First-principles data

DFT (PBEsol) run on 4H-SiC (P63mc), interstitial Ti, 4H polytype, charge +2, 2 unpaired electrons (remark: from a small supercell, whose images affect the defect strongly) finished: shortest Ti–C distance around Ti (×3) = 2.08 Å, shortest Ti–Si distance around Ti (×3) = 2.23 Å, 4th to 6th shortest Ti–C interatomic distance = 2.35 Å, 4th to 6th shortest Ti–Si interatomic distance = 2.50 Å